Calculated properties

transition-state theory on HSE06-D3(BJ)//r²SCAN+rVV10 gives MoCl5 adsorbed on a full inhibitor layer of (dimethylamino)trimethylsilane (bound by SiMe3(NMe2) + H* → SiC3H9* + C2H7N; 2.5 per nm²) on α-cristobalite SiO2(101) surface with a single-silanol density of 4.9 nm⁻² (A = 1.63 nm², P = 10 Pa) (remark: not checked against measurements; with estimated vibrations) a log10 of the equilibrium fractional coverage by the intact molecule, ignoring reactions (400 °C) of -9.0.
transition-state theory on ωB97M-V//r²SCAN+rVV10 gives tricarbonyl(trimethylenemethane)ruthenium adsorbed on non-crystalline HfO2 with an areal fluorine density of 6.7 atoms nm⁻² (1.19 nm² periodic slab model) (remark: not checked against measurements; one patch of a glass that a learned potential made; the slab has a lower form) a Arrhenius activation energy of molecular desorption (250 °C) of 0.98 eV, a log10 of the rate constant of molecular desorption in s⁻¹ (150 °C) of 6.0, a log10 of the rate constant of molecular desorption in s⁻¹ (250 °C) of 8.2, a log10 of the rate constant of molecular desorption in s⁻¹ (350 °C) of 9.7 and a log10 of the rate constant of molecular desorption in s⁻¹ (450 °C) of 10.8.
transition-state theory on rev-vdW-DF2//r²SCAN+rVV10 gives the reaction [C6H9]* + RuO4 → [C6H9]O2RuO2* at a full inhibitor layer of 1-hexyne (bound by BuCCH → C6H9* + ½ H2; 5.6 per nm²) on TiN(100) (clean surface) (A = 1.78 nm², P = 10 Pa) (remark: not checked against measurements; from a constrained structure, not a true saddle; its electronic state is in doubt; other bonds change too; the adsorbed precursor is ionized, so this holds only at about one per cell; the rate leaves out the wait in a deeper state, so may be far too fast; the top may be a constrained point on the way into the layer; with estimated vibrations) a log10 of the net rate per site in s⁻¹, ignoring competing reactions (150 °C) of 3.1, a log10 of the net rate per site in s⁻¹, ignoring competing reactions (250 °C) of 2.7 and a log10 of the net rate per site in s⁻¹, ignoring competing reactions (350 °C) of 2.4.
transition-state theory on rev-vdW-DF2//r²SCAN+rVV10 gives the reaction [C5H14NSi]* + ZrCp(NMe2)3 → NMe2* + [C5H14NSi]Zr(C5H5)(NMe2)2* (ZrCp(NMe2)3 = (cyclopentadienyl)tris(dimethylamido)zirconium) at a full inhibitor layer of (dimethylamino)trimethylsilane (bound by SiMe3(NMe2) → SiC5H14N* + ½ H2; 2.0 per nm²) on bare W(110) surface (A = 1.48 nm², P = 10 Pa) (remark: not checked against measurements; from a constrained structure, not a true saddle; with estimated vibrations) a log10 of the rate constant of the reaction from the adsorbed state in s⁻¹ (250 °C) of -21.3.
rev-vdW-DF2//r²SCAN+rVV10 predicts that MoOCl4 adsorbed on (0001) surface of ruthenium with all fcc hollow sites occupied by hydrogen atoms (1.01 nm² periodic slab model) (remark: not checked against measurements; crowded by its periodic images; the adsorbed molecule is an ion) has a molecular adsorption energy (negative if bound) of -0.78 eV.
transition-state theory on optB88-vdW//r²SCAN+rVV10 predicts that the reaction [C4H7O2]* + Ru(tmm)(CO)3 → [C4H7O2]Ru(tmm)(CO)2* + CO (Ru(tmm)(CO)3 = tricarbonyl(trimethylenemethane)ruthenium) at a full inhibitor layer of butanoic acid (bound by nPrCOOH → C4H7O2* + ½ H2; 6.1 per nm²), less one molecule per cell, on bare Cu(111) surface (A = 1.48 nm², P = 10 Pa) (remark: not checked against measurements; an unconfirmed saddle; the separated products may be too high; with estimated vibrations) has a log10 of the net rate per site in s⁻¹, ignoring competing reactions (150 °C) of -22.6, a log10 of the net rate per site in s⁻¹, ignoring competing reactions (250 °C) of -18.5 and a log10 of the net rate per site in s⁻¹, ignoring competing reactions (350 °C) of -15.7.